{"formula": "hexagonal BaFeO3", "case": "neutral Ba vacancy (V_Ba) (site 2 of 2), periodic cell with 30 atoms", "xc": "r²SCAN+rVV10", "near-Fermi-level density of states (DOS, window half-width ≈ 0.4 eV) [states/eV per atom]": 0.097, "spin polarisation near the Fermi level [%]": -85.10, "net spin magnetisation per cell [μ_B]": 22, "maximum spin magnetic moment on a single atom [μ_B]": 3.829}
{"formula": "IrPtTe6", "sg": "R-3", "xc": "PBEsol", "near-Fermi-level density of states (DOS, window half-width ≈ 0.4 eV) [states/eV per atom]": 0.391}
{"formula": "BeHgS2(010) slab", "sg": "Pmn2_1", "case": "15.3 Å thick film", "xc": "HSE06", "calculated energy band gap [eV]": 2.14}
{"formula": "Mg2Ge2PSb2As", "sg": "C2", "xc": "PBEsol", "electron effective mass m* [m0]": 0.06}
{"formula": "Zr3InB", "sg": "Pm-3m", "xc": "HSE06", "bulk modulus K [GPa]": 123}
{"formula": "β-MoB2", "case": "substitutional Ru impurity at the Mo site (Ru_Mo), 1 in every 8 substituted", "xc": "TM", "near-Fermi-level density of states (DOS, window half-width ≈ 0.4 eV) [states/eV per atom]": 0.288}
{"formula": "UReB3", "sg": "P6_3/mmc", "xc": "HSE03", "near-Fermi-level density of states (DOS, window half-width ≈ 0.4 eV) [states/eV per atom]": 0.445}
{"formula": "CsSnS3", "case": "(110)-oriented slab, about 7 Å thick, with tellurium in place of the outermost sulfur", "xc": "r2SCAN", "CBM depth below vacuum [eV]": 3.20}